1. bare β-Ga2O3(010), surface Ga atom (bonded to 5 O; 1.7 Å below the adsorbate-free surface's top heavy atom) beside reacted AlMe2Cl (split into CH3AlCl (on Ga and O) and CH3 (on Ga)), coverage 0.73 per nm²: r2SCAN+rVV10 (remark: the surface is metastable, as it has a lower form; other products may be lower) min. Ga-O bond distance 1.84 Å, d_max(Ga–O) 2.11 Å